DFT results

* the reaction Al(N(CH3)2)Cl* → Al(N(CH3)2)* + Cl* on Al-terminated Al3Ti(110): RPBE//rev-vdW-DF2 (remark: this method puts whole depositions too far uphill) reaction energy relative to isolated adsorbed species, without coadsorbate interactions 0.90 eV
* the reaction CH2NH* → CH2N* + H* on Si-terminated tetragonal MoSi2(112): rev-vdW-DF2 (remark: not checked against measurements) reaction energy relative to isolated adsorbed species, without coadsorbate interactions -0.18 eV
* Al(N(CH<sub>3</sub>)<sub>2</sub>)(Cp)* decomposition to Al(Cp)* and N(CH<sub>3</sub>)<sub>2</sub>* on CoAl(110) (Al/Co-terminated): optB88-vdW//rev-vdW-DF2 (remark: this method puts whole depositions too far uphill) reaction energy relative to isolated adsorbed species, without coadsorbate interactions 0.22 eV
* hydroxylated monoclinic ZrO<sub>2</sub>(-111) facet bearing 4.5 bridging OH groups per square nanometer, reaction [C4H9S]* + HfCl4 → Cl* + [C4H9S]HfCl3 at a full inhibitor layer of butanethiol (bound by BuSH + OH* → C4H9S* + H2O; 3.0 per nm²), 1.33 nm² cell: HSE06-D3(BJ)//r2SCAN+rVV10 (remark: not checked against measurements) ΔE<sub>rxn</sub> (separated reactants → separated products) 0.90 eV